Calculated properties

| crystal | space group | system | functional | remark | result |
|---|---|---|---|---|---|
| zincblende SiC | - | silicon-site rhenium, within the relaxation time approximation at 300 K, 1 × 10^20 defects per cm^3, each with charge +1 and 2 unpaired electrons, no scattering by free carriers | r2SCAN + T-matrix and Boltzmann transport | this method missed its lab check on dopants that give free carriers; the defect's scattering is probably a little low; leaves out scattering by the defect's spin or reorientation | frequency up to which the spectral thermal conductivity integrates to 50% of κ_lat 6.0 THz; phonon MFP Λ at κ_cum/κL = 50% 120 nm |
| reaction 3 MoO2Br2(g) + 4 N2H4(g) → Mo(s) + 2 MoOBr3(g) + 4 H2(g) + 4 N2(g) + 4 H2O(g) | - | - | r2SCAN+rVV10//rev-vdW-DF2 | this method missed its lab check, putting depositions too far uphill | reaction energy (electronic) -0.38 eV; free energy change of the reaction at 200 °C, 1 bar of each gas -6.22 eV; free energy change of the reaction at 300 °C, 1 bar of each gas -7.19 eV; free energy change of the reaction at 400 °C, 1 bar of each gas -8.17 eV |
| unsupported (100) thin film of fluorite-structured CeO2 (Fm-3m) with 6 cation layers | - | bare slab, in-plane cell relaxed, areas from the unrelaxed cell | r2SCAN+rVV10 | not checked against measurements; the k-mesh can miss a band edge | two-surface average ionization energy (IE) 7.46 eV; χ (mean of both faces) 5.57 eV; computed VBM–CBM gap (counting any surface states) 1.89 eV |
| gaseous NbCl5(py) | - | name: pentachloro(pyridine)niobium | G0W0@ωB97X-D3(BJ)//ωB97X-D3(BJ) | not checked against measurements | ionisation energy of occupied level 7, counted from the highest, degenerate levels grouped 11.5 eV; ionisation energy of occupied level 8, counted from the highest, degenerate levels grouped 12.3 eV; ionisation energy of occupied level 9, counted from the highest, degenerate levels grouped 12.4 eV; ionisation energy of occupied level 10, counted from the highest, degenerate levels grouped 12.9 eV; ionisation energy of occupied level 11, counted from the highest, degenerate levels grouped 13.2 eV; ionisation energy of occupied level 12, counted from the highest, degenerate levels grouped 13.7 eV |
| In2O3 (Ia-3) with Sb on 1.56% of the In sites (4.8×10²⁰ cm⁻³) | - | periodic array of neutral dopants, site beside 6 O, at the undoped r2SCAN lattice, no spin-orbit coupling | TASK on r2SCAN geometries | the same calculation in HSE06 missed its lab check | computed Δ(EC − EV) on doping for the host-like band edges -0.141 eV |
| the reaction SiH3Cl* → SiH2Cl* + H* on Ni-terminated δ-Ni2Si(100) (axes b < a < c) precovered with 13.4 Si per nm² | - | 1.05 nm² cell | harmonic transition-state theory on RPBE//rev-vdW-DF2 | the surface itself rearranges | log10 of the reverse rate coefficient in s⁻¹ per surface site at 300 °C, for unit coverages of the reacting species -3.8; log10 of the fraction of gas-phase collisions with the surface that lead to reaction at 300 °C -10.4 |
| bare RuAl(110) | - | ordered monolayer of the phosphonic acid C11H25O3P (R-PO(OH)2 → RPO3H* + ½ H2, R = undecyl) | r2SCAN+rVV10 on rev-vdW-DF2 geometries | this kind of calculation missed its lab check; r2SCAN+rVV10's magnetism here may be an artefact | grafting density σ with the lower energy per molecule (tested at 3.19 and 3.99) 3.19 molecules/nm² |
| AbbA–BaaB-stacked antiparallel homobilayer of GaSe-type GaTe | - | stacking listed bottom to top, anions in uppercase | LDA | not checked against measurements | VBM relative to the vacuum level above -5.039 eV; E_CBM w.r.t. the vacuum above the top surface -4.278 eV |
| reaction Al(N(CH3)2)3* + CuCl* → Al(N(CH3)2)3Cl* + Cu* on Al/Cu-terminated θ-CuAl2(101) | - | - | rev-vdW-DF2 | this method puts whole depositions too far uphill; the surface itself rearranges | ΔrE for separately adsorbed species -0.14 eV |
| ordered Hf0.5Zr0.5O2 | Pc, no. 7 | scandium–yttrium defect pair (Sc_{Hf}–Y_{Hf}), polar orthorhombic phase, Hf and Zr in alternate (001) planes, charge -1, spin 1/2, about C1 symmetry, nucleus: O with 1 Sc at 2.05 Å, 1 Zr at 2.14 Å, 1 O at 2.33 Å and 1 Y at 2.43 Å, with the most spin | DD-PBE0 on HSE06 geometries | this charge is never the stable one | ¹⁷O hyperfine coupling (Axx + Ayy + Azz)/3 -45.5 MHz; ¹⁷O anisotropic hfi parameter (A∥ − a)/2 -83.6 MHz; quadrupolar coupling constant χ of oxygen-17 -9.26 MHz; atomic spin population (Voronoi partitioning) 0.540 electrons |
| pristine Si(001)(2×1) | - | band of the antisymmetric stretch of H bonded to Ge and Si (one mode per cell) at the reacting site after the step Ge2H6(g) → Ge2H5* + H* (at the two atoms of one dimer (bare Ge and bare Ge)), A_cell = 2.4 nm² | r2SCAN+rVV10 | the product may have lower forms | wave number (harmonic) 1694 1/cm; harmonic frequency with H replaced by D 1201 1/cm |
| GaN(0001) surface with OH on 75 % of the outermost Ga atoms and H2O on the remaining 25 % | - | recoil ejection of H2O from the surface, single trajectory, recoil energy 2.574 eV, whole H2O group kicked along the outward surface normal, 1 O–Ga bond to the surface, group's O atom 0.52 Å below the topmost atom, 1.05 nm² cell, 0 K | r2SCAN molecular dynamics | may be off, as the trajectory didn't conserve energy well | H2O restoring force (t = 10.3 fs) 1.74 eV/Å; H2O restoring force (t = 23.8 fs) 0.91 eV/Å; H2O restoring force (t = 38.8 fs) 0.43 eV/Å; H2O restoring force (t = 56.8 fs) 0.37 eV/Å; H2O restoring force (t = 76.3 fs) 0.25 eV/Å |
| a shorted capacitor of polar (Pca21) HfO2 (111) between Ru(0001) electrodes | - | 6 cation planes thick, hcp Ru strained to fit the film, abrupt single-domain model, polarization counted from cubic fluorite, with 1/2 O added and 1/2 H added for each outermost cation at its top interface, polarized toward the top interface, at the interface that the polarization points toward | r2SCAN+rVV10 | not checked against measurements | number of contacts per unit area between film Hf and electrode Ru atoms 29.0 per nm²; shortest Hf(film)–Ru(electrode) distance 2.97 Å; mean interfacial bond length between film Hf and electrode Ru 3.52 Å |
| otherwise hydrogen-covered germanium (110) surface | - | reaction CH3* + H* → CH4(g) (recombinative desorption) at two top atoms that face each other across a trough (Ge-CH3 and Ge-H), lateral cell area of 1.36 nm² | rev-vdW-DF2//r2SCAN+rVV10 | r2SCAN+rVV10 missed its lab check on barriers; a state with two lone dangling bonds may have a lower, spin-polarized form | activation energy from the start of the reaction path 1.88 eV; barrier for the back reaction of the adsorbed products 0.90 eV |
| fluorinated bixbyite In2O3(111) with a bridging fluorine density of 3.4 × 10¹⁴ cm⁻² | - | C atom (in C5HF6O2; bonded to H and 2 C) of reacted hexafluoroacetylacetone (enol) (split into C5HF6O2 (on In) and H (on O)), adsorption density 0.56 nm⁻² | r2SCAN ΔSCF on r2SCAN+rVV10 geometries | its lab check passed, but had no case like this; other products may be lower | EB(C 1s) (adsorbate-free surface E_vac = 0, calibrated to one experimental line) 290.46 eV |
| TiO2(101) (anatase, clean surface) | - | etch step CF3I(g) → CF3 (on 1 O and 1 Ti) + I (on 1 Ti) (CF3I breaking its C-I bond), 1.16 nm² slab model | r2SCAN+rVV10 | - | μ⊥(products adsorbed) − μ⊥(initial surface) per cell, positive toward the vacuum -0.40 e Å |